Calculated properties

| crystal | symmetry | system | functional | remark | average of the two in-plane principal stresses (tension taken as positive) [GPa] |
|---|---|---|---|---|---|
| Sc4InN5 | C2/m | -1.6% biaxial strain in the (001) plane | DFT (PBE) | - | -6.947 |
| YSc2In2N5 | Cm | -2% biaxial strain in the (001) plane | DFT (PBE) | - | -7.376 |
| GaAlN2 | P4/mmm | -1.6% biaxial strain in the (001) plane | WC | doubtful | -7.356 |
| Ga2AlAs3 | P-4m2 | +4.5% biaxial strain in the (110) plane, other dimensions held | DFT (PBEsol) | - | 5.901 |